Q: What does DFT-r2SCAN give for Sc2Cu3RbTe5 [#63]?
A: The enthalpy of formation is -0.88 eV per atom.

Task: estimate the DFT-r2SCAN result for Ta7Cu6LuO22 [#148].
Answer: enthalpy of formation -2.47 eV per atom

Task: estimate the r²SCAN+rVV10 result for AgCsSiTe3 [#198].
Answer: enthalpy of formation -0.41 eV per atom

Task: estimate the DFT-r2SCAN result for HgGa2O4 [Pnma].
Answer: enthalpy of formation -1.57 eV per atom

Q: What does DFT-r2SCAN give for TiO2 [#12]?
A: The enthalpy of formation is -3.29 eV per atom.
In experiments on TiO2 (phase not stated), the formation enthalpy is -938.7 kJ/mol, or -3.243 eV/atom (298 K).

Q: What does r²SCAN+D4 give for Sc2La2TeSe5 [#38]?
A: The enthalpy of formation is -2.07 eV per atom.

Q: What does DFT-r2SCAN give for ReMo2GaO8 [#8]?
A: The enthalpy of formation is -1.97 eV per atom.

Q: What does DFT-r2SCAN give for Ru2Ca2O7 [#4]?
A: The enthalpy of formation is -1.97 eV per atom.